Simulation summary

H/Si(110) surface, H-covered everywhere but the reaction site, reaction GeCl4(g) → GeCl3* + Cl* (dissociative adsorption) at two top atoms that face each other across a trough (bare Si and bare Si), lateral cell area of 1.25 nm² by r2SCAN+rVV10 => length of the new Ge-Si bond in the product 2.45 Å, length of the new Cl-Si bond in the product 2.08 Å